formula, space group, case, functional, remark, result
ZrHfO4, "Pc, no. 7", "fluorine–titanium complex (F_O–Ti_Hf), alloy with ordered site occupancies, energetically preferred defect structure taken separately for each charge", DD-r2SCAN, its two charges lie on unlike sites or axes; not checked against measurements, transition level above valence band (+1/0) 3.67 eV; pressure coefficient of the transition level's height above the valence band (+1/0) 17 meV/GPa; pressure coefficient of the transition level's depth below the conduction band (+1/0) -3 meV/GPa
Zn4SeS3, "P-43m, no. 215", "chlorine-on-selenium substitution, chemically ordered alloy", DD-RSH-CAM + a hydrogenic model with r2SCAN's band mass, this method missed its lab check, transition level above valence band (+1/0) 3.67 eV; transition level below conduction band (+1/0) 0.03 eV
GaN, -, "germanium–vacancy complex (Ge_Ga–V_Ga), net magnetization 1 μB (q = -1), 0 μB (q = -2)", HISS, this method missed its lab check, transition level above valence band (-1/-2) 2.31 eV; transition level below conduction band (-1/-2) 1.74 eV
C, Fd-3m, "Zn on C's site, net spin 2 μB at charge 0 and 1 μB at charge -1", HISS, the spin is unsure; this method missed its lab check, transition level above valence band (0/-1) 2.20 eV; transition level below conduction band (0/-1) 3.82 eV
AlGa7As8, "F-43m, no. 216", "tungsten-on-gallium substitution, chemically ordered alloy, 4a site, 4 As neighbors, mean bond length 2.46 Å", DD-RSH-CAM, "spin-orbit coupling matters here, and is left out; less sure for a partly filled d or f shell", transition level above valence band (+1/0) 0.95 eV; transition level below conduction band (+1/0) 0.75 eV; transition level above valence band (0/-1) 1.50 eV; transition level below conduction band (0/-1) 0.21 eV
monoclinic HfO2, "P21/c, no. 14", "nitrogen–tin complex (N_O–Sn_Hf), lowest-energy configuration for each charge state", r²SCAN, its two charges lie on unlike sites or axes; not checked against measurements, transition level above valence band (+1/-1) 0.91 eV; pressure coefficient of the transition level's height above the valence band (+1/-1) 6 meV/GPa; pressure coefficient of the transition level's depth below the conduction band (+1/-1) 0 meV/GPa
diamond-cubic Ge, Fd-3m, "C on Ge's site next to S on Ge's site, in its lowest form at each charge", DD-r2SCAN, -, transition level above valence band (+1/0) 0.20 eV; pressure coefficient of the transition level's height above the valence band (+1/0) -5 meV/GPa; pressure coefficient of the transition level's depth below the conduction band (+1/0) 53 meV/GPa
Y_Mo-V_Te defect pair in a free-standing 2H-MoTe2 monolayer, -, -, r2SCAN+rVV10, such values missed their lab check, transition level above valence band (-1/-2) 1.29 eV; transition level below conduction band (-1/-2) -0.12 eV; transition level relative to the vacuum level (-1/-2) -3.79 eV
monoclinic ZrO2, -, "lanthanum–niobium complex (La_Zr–Nb_Zr), lowest-energy configuration for each charge state", DD-r2SCAN, its two charges lie on unlike sites or axes; not checked against measurements, transition level above valence band (0/-1) 4.35 eV; pressure coefficient of the transition level's height above the valence band (0/-1) 12 meV/GPa; pressure coefficient of the transition level's depth below the conduction band (0/-1) -10 meV/GPa
cubic Sc2O3, Ia-3, interstitial Ta, r2SCAN with HSE06 band edges, "a lower state may be missing; spin-orbit coupling matters here, and is left out; less sure for a partly filled d or f shell; an unsure finite-size correction; the host's gap may be too narrow", transition level above valence band (+5/+4) 2.54 eV; transition level below conduction band (+5/+4) 3.16 eV
zincblende SiGe, -, "gallium–hydrogen complex (Ga_Si–H_i), ordered-alloy cell, spin magnetization 1 μB with defect charge -1 and 0 μB with defect charge -2, defect charge -1 taken in a metastable atomic arrangement", r²SCAN, one charge is never the lowest (negative U); the pair isn't bound at some charges; depends on the cell's size; this method missed its lab check, transition level above valence band (-1/-2) 0.30 eV; transition level below conduction band (-1/-2) 0.47 eV
anatase TiO2, -, "nitrogen-on-oxygen substitution, total magnetic moment 1 μB for q = +2 and 0 μB for q = +1, metastable configuration at q = +2", DD-r2SCAN, one charge is never the lowest (negative U), transition level above valence band (+2/+1) 2.60 eV; transition level below conduction band (+2/+1) 1.37 eV